At the HSE06 level, Zr_Hf-Nᵢ in monoclinic hafnium oxide [#14] (charge +2, spin 1/2, about C1 symmetry, nucleus: O with 1 N at 1.35 Å and 3 Hf at 2.21 to 2.43 Å, 1.35 Å from the atom with the most spin) shows an isotropic ¹⁷O hyperfine coupling a of -17.2 MHz, an axial ¹⁷O hyperfine coupling b (A∥ = a + 2b) of -26.4 MHz, a quadrupole coupling eQVzz/h of ¹⁷O of -11.5 MHz, a field-gradient asymmetry η of 0.19, a net spin on the atom (in its Voronoi cell) of 0.138 electrons and a net s spin on the atom (in its PAW sphere) of 0.002 electrons. At the PBEsol on HSE06 geometries level, F on O's site next to F on O's site in theta-Al2O3 [C2/m] (charge +1, spin 1/2, on the O site with 3 Al at a mean 1.83 Å and the O site with 3 Al at a mean 1.79 Å, about C1 symmetry, nucleus: O with 3 Al at 1.75 to 1.86 Å, 3.39 Å from the atom with the most spin) (remark: this charge is never the stable one) shows an isotropic ¹⁷O hyperfine coupling a of -69.0 MHz, an axial ¹⁷O hyperfine coupling b (A∥ = a + 2b) of -6.41 MHz, a quadrupole coupling eQVzz/h of ¹⁷O of 2.89 MHz and a net spin on the atom (in its Voronoi cell) of 0.056 electrons. At the HSE06 level, Hf_La-V_La in A-type lanthanum oxide (charge +1, spin 1/2, about C1 symmetry, nucleus: O with 1 O at 1.33 Å and 2 La at 2.63 to 2.79 Å, part of the defect and with the most spin) (remark: a lower, rearranged state exists) shows an isotropic ¹⁷O hyperfine coupling a of -42.4 MHz, an axial ¹⁷O hyperfine coupling b (A∥ = a + 2b) of -97.0 MHz, a quadrupole coupling eQVzz/h of ¹⁷O of 16.9 MHz, a field-gradient asymmetry η of 0.68, a net spin on the atom (in its Voronoi cell) of 0.565 electrons and a net s spin on the atom (in its PAW sphere) of 0.009 electrons. At the DD-PBE0 on HSE06 geometries level, Mg_Zr-N_O in monoclinic zirconia (charge 0, spin 1/2, on the O site with 3 Zr at a mean 2.09 Å, about C1 symmetry, nucleus: O with 1 N at 1.37 Å, 1 Mg at 2.16 Å and 1 Zr at 2.22 Å, 1.37 Å from the atom with the most spin) shows an isotropic ¹⁷O hyperfine coupling a of -16.9 MHz, an axial ¹⁷O hyperfine coupling b (A∥ = a + 2b) of -33.8 MHz, a quadrupole coupling eQVzz/h of ¹⁷O of -12.1 MHz and a net spin on the atom (in its Voronoi cell) of 0.187 electrons.